Crystal & Symmetry & Case & Theory & Result & experiment \\
\hline
K2HfF6 & Fm-3m & - & r²SCAN & density 4.02 g/cm³; energy above competing phases 94 meV/atom; cohesive energy 5.11 eV/atom & K2HfF6 (C2/c): density 4.76 g/cm³ \\
HoLu₇Ta₈O₃₂ & C2 & - & r²SCANh & density 9.77 g/cm³ & - \\
HfGeTe & P4/nmm & - & GGA-PBEsol & density 10.12 g/cm³; energy above competing phases -55 meV/atom; states at Fermi level 0.16 per eV per atom & density 9.88 g/cm³ (tetragonal, X-ray density) \\
ullmannite-type BiIrS & - & - & r²SCAN & density 12.16 g/cm³; energy above competing phases -31 meV/atom; cohesive energy 4.46 eV/atom & density 12.41 g/cm³ (pyrite type, 298 K, ordered, X-ray density) \\
Bi3RuO7 & C2221 & - & r²SCAN & density 8.90 g/cm³; energy above competing phases 14 meV/atom; cohesive energy 4.24 eV/atom & - \\
Ca₃Pt₂Zn₂P₄ & P3̄m1 & - & r²SCAN & density 5.90 g/cm³; energy above competing phases 23 meV/atom; cohesive energy 4.17 eV/atom; states at Fermi level 0.23 per eV per atom & - \\
CaHfIr & P4/nmm & - & r²SCAN & density 9.31 g/cm³; energy above competing phases 27 meV/atom; cohesive energy 5.86 eV/atom; states at Fermi level 1.02 per eV per atom & - \\
As & Fm-3m & no spin & r²SCAN & density 6.52 g/cm³; cohesive energy 2.11 eV/atom; states at Fermi level 0.568 per eV per atom & As (R-3m): cohesive energy 302.5 kJ/mol (atomisation enthalpy); As (gray arsenic (α), R-3m): density 5.73 g/cm³ \\
Hg3SeS2 & C2 & - & r²SCAN & density 7.85 g/cm³; energy above competing phases 3 meV/atom; cohesive energy 1.88 eV/atom & - \\
Sr₂MgGe₂O₇ & P4̄2₁m & - & r²SCAN & density 4.27 g/cm³; energy above competing phases -10 meV/atom; cohesive energy 5.36 eV/atom & - \\
CaLaMnNbO₆ & Pc & - & r²SCAN+U & density 5.48 g/cm³; energy above competing phases -14 meV/atom & - \\
LiSc36In18N18 & P-6m2 & no spin & r²SCAN & density 5.26 g/cm³; cohesive energy 5.08 eV/atom; states at Fermi level 0.537 per eV per atom & - \\
Lu3NbO7 & C2221 & - & r²SCAN & density 8.65 g/cm³; energy above competing phases 31 meV/atom; cohesive energy 7.17 eV/atom & - \\
Co₂FeSe₄ & C2/m & - & r²SCAN+rVV10 & density 6.85 g/cm³; energy above competing phases 42 meV/atom; cohesive energy 3.99 eV/atom; states at Fermi level 0.35 per eV per atom & - \\
Sr₃OTe₂ & C2/c & - & r²SCAN & density 4.60 g/cm³; energy above competing phases 45 meV/atom; cohesive energy 4.44 eV/atom & - \\
Gd3RuO7 & Cmc21 & - & r²SCAN & density 7.84 g/cm³; energy above competing phases -9 meV/atom; cohesive energy 6.44 eV/atom & - \\